First-principles data

Cs2VI6 (space group I4/mmm) by r2SCAN+rVV10 -> net magnetization 0.11 μ_B/atom
BeTlSb (space group P-6m2) by r²SCAN -> net magnetization 0.00 μ_B/atom
GdPd4Tl3 (space group Im-3m) by PBE -> net magnetization 0.89 μ_B/atom
CsRbCaSi4 (space group P21/m) by r²SCAN -> net magnetization 0.00 μ_B/atom
CaAuAs (space group P6_3/mmc) by r²SCAN -> net magnetization 0.00 μ_B/atom
ThRh3B (space group Pm-3m) by r²SCAN -> net magnetization 0.00 μ_B/atom
Ge2RuI6 (space group C2/m) by r2SCAN+rVV10 -> net magnetization 0.00 μ_B/atom
Ca2EuPt3P3 (space group P-62m) by PBE -> net magnetization 0.73 μ_B/atom